Simulation summary

## amorphous InGaZnO4 of low density (5.24 g/cm³), O atom (neighbours Ga at 1.80 Å (which has 3 O), Zn at 1.94 Å (4 O), Zn at 1.95 Å (4 O); 2.91 Å from the defect) at an O vacancy holding one H (charge +1; as H on metal; the missing O was bonded to 2 Ga and 1 Zn; nearest metals Ga at 1.7 Å, Ga at 1.8 Å, Zn at 3.4 Å, Ga at 3.9 Å and In at 3.9 Å)
LAK on r²SCAN geometries results
remark: such values missed their lab check; a learned potential made the glass
¹⁷O quadrupole coupling constant (C_Q): -4.66 MHz
quadrupolar asymmetry parameter ηQ: 0.74

## the gas-phase ion-pair formation e⁻ + n-C6H14 → CH3CH2CHCH2CH2CH3⁺ + H⁻ + e⁻, parent molecule: hexane
PBE0-D3(BJ)//ωB97X-D3(BJ) results
remark: not checked against measurements
thermochemical threshold at 0 K: 10.35 eV

## amorphous SiO₂ with 4.1 OH/nm², reaction O-H* + Hf(NMe2)4 → O-Hf(NMe2)3* + HNMe2 (Hf(NMe2)4 = tetrakis(dimethylamido)hafnium) at a full inhibitor layer of pivalic acid (bound by tBuCOOH + OH* → C5H9O2* + H2O; 2.8 per nm²), cell footprint 1.45 nm², gas pressure set to 10 Pa
transition-state theory on optB88-vdW//r²SCAN+rVV10 results
remark: not checked against measurements; an unconfirmed saddle; one patch of a glass that a learned potential made; the slab has a lower form; with estimated vibrations
log10 of the net turnover frequency in s⁻¹ at 150 °C, neglecting competing reactions: -2.1
log10 of the net turnover frequency in s⁻¹ at 250 °C, neglecting competing reactions: -3.2
log10 of the net turnover frequency in s⁻¹ at 350 °C, neglecting competing reactions: -3.9

## beta-Si₃N₄, O–P complex (O_N–P_Si), charge +1, spin 1/2, on the N site with 3 Si at a mean 1.73 Å, about Cs symmetry, nucleus: P with 3 N at 1.65 to 1.66 Å, part of the defect and with the most spin
HSE06 results
remark: this charge is never the stable one; the isotropic part lacks core polarization
³¹P isotropic hyperfine interaction a_iso: 2044 MHz
b(³¹P) (A∥ = a + 2b): 177 MHz

## In₂O₃ with an amorphous structure, O atom (bonded to 3 In; 3.91 Å from the defect) at interstitial H (charge -1; as a hydroxyl; nearest metals In at 2.6 Å, In at 2.6 Å, In at 2.8 Å, In at 2.9 Å and In at 3.0 Å)
LAK on r²SCAN geometries results
remark: such values missed their lab check; a learned potential made the glass; it may ionize in a larger cell; metals trap two of the electrons, and in HSE06 such forms are almost never as stable as charge +1; includes a lasting rearrangement of the glass
¹⁷O quadrupole coupling constant (C_Q): 4.50 MHz

## gas-phase ligand exchange between SnCl₂ and Zn(C₂H₅)₂ to form Sn(C₂H₅)Cl and Zn(C₂H₅)Cl
collision-limit rate theory on PBE0-D3(BJ)//ωB97X-D3(BJ) results
remark: not checked against measurements; no saddle was found, and the real rate may be far lower
upper bound on log10 k_HPL at 100 °C (k in cm³/molecule/s): -9.6
upper bound on log10 k_HPL at 200 °C (k in cm³/molecule/s): -9.6
upper bound on log10 k_HPL at 300 °C (k in cm³/molecule/s): -9.5
upper bound on log10 k_HPL at 400 °C (k in cm³/molecule/s): -9.5

## gaseous Htfac, name: trifluoroacetylacetone (enol)
ωB97X-D3(BJ) results
minimum C-H bond length: 1.089 Å
longest C-H bond: 1.102 Å

## L12 VRh₃
LAK results
remark: not checked against measurements
product of bulk resistivity and electron mean free path, ρ₀λ, for constant mean free path: 9.41 ×10⁻¹⁶ Ω m²

## F_Se in free-standing monolayer penta-PdSe₂
HSE06 results
favoured charge state q for EF in the middle of the gap: 0.00 e
maximum stable defect charge q_max: 0.00 e
minimum stable defect charge q_min: -1 e

## ML GeS (structure type: SnS), zigzag-direction strain of -2%, laterally clamped, geometry optimization from a polar state
r2SCAN results
remark: not checked against measurements
lattice parameter (armchair): 4.690 Å
lattice constant along the zigzag (ZZ) axis: 3.465 Å
separation of the two outermost atomic planes: 2.62 Å
off-center displacement of the metal ions along the armchair axis: 0.729 Å
2D in-plane polarisation: 577 pC/m
cation effective charge over the full polar displacement: 4.0 e

## TiO₂:Si (rutile, 2 Si_Ti in 8 f.u.), fixed-strain, single-domain calculation at 0 K on one stress-free quasirandom Cm structure, a ≤ b in the ideal rutile basis
PBEsol results
remark: the same calculation in r2SCAN+rVV10 missed its lab check; a very soft mode makes the permittivity uncertain along one axis; the cell is polar, so this may be a frozen ferroelectric's response; undoped rutile TiO2 comes out much too soft
min. principal dielectric constant (static): 52.5
second-largest eigenvalue of the total (electronic + ionic) dielectric tensor: 62.8
largest principal static dielectric constant: 560

## freestanding ZrO₂ membrane with (010) faces and 6 cation layers, derived from the monoclinic P21/c polymorph, clean surface
r²SCAN+rVV10 results
remark: not checked against measurements
effective coordination number (ECN) in cation layer 1 from the surface, top and bottom averaged: 5.2
effective coordination number (ECN) in cation layer 2 from the surface, top and bottom averaged: 6.4
effective coordination number (ECN) in cation layer 3 from the surface, top and bottom averaged: 6.5